First-principles data

Lu₂ZnSe₄ [P6₃mc, #186], neutral Se monovacancy (V_Se), selenium chemical potential at its upper limit / r2SCAN / formation energy E_f 3.84 eV
NaZr₂N₃ (101) surface [I4/mmm, #139] / r2SCAN / γ_surf 1.13 J m-2